Computed values

Compound & Space group & System & experimental value & Functional & Result \\
\hline
orthorhombic cadmium orthostannate (010) surface & - & 14.9 Å film & - & PBE+D3(BJ) & electron affinity 5.3 eV \\
bcc Fe & Im-3m & (001) surface, 9.9 Å film & work function = 4.4 eV ((001) face, approximate value) & DFT-PBE & workfunction 3.9 eV \\
TaSe2 (tantalum diselenide) & - & substitutional Nb on the Ta site (Nb_Ta) in a sheet, 1 in 12 & - & DFT (r2SCAN) & density of electronic states g(E) within roughly 0.4 eV on either side of the Fermi level 0.419 states/eV per atom \\
Ca1 Mn1 Si1 (100) surface & P4/nmm & 5.8 Å film & - & DFT-PBEsol & workfunction 3.2 eV \\
C54-titanium disilicide (001) surface & - & 6.4 Å film & - & DFT-PBE & surface energy per unit area 1.9 J/m² \\
Mo4 S3 Te5 & Pm & - & - & DFT (LDA) & density of electronic states g(E) within roughly 0.4 eV on either side of the Fermi level 0.382 states/eV per atom \\
GeSe2 (germanium diselenide) & P-3m1 & - & - & optB86b-vdW & density of electronic states g(E) within roughly 0.2 eV on either side of the Fermi level 0.313 states/eV per atom; average band velocity magnitude at E_F 3.329 10⁵ m/s \\
GeSiCSn & P3m1 & - & - & PBE+D3(BJ) & density of electronic states g(E) within roughly 0.2 eV on either side of the Fermi level 0.062 states/eV per atom \\